Computed values

Formula  System  Functional  ⁶⁹Ga quadrupole coupling constant [MHz]  net unpaired spin inside the atomic Voronoi polyhedron [electrons]
wurtzite GaN  In substitutional on Ga complexed with a vacancy on the N sublattice, charge +2, spin 1/2, about Cs symmetry, nucleus: Ga with 4 N at 1.92 to 1.95 Å, 3.22 Å from the atom with the most spin  r²SCAN on HSE06 geometries  9.03  0.001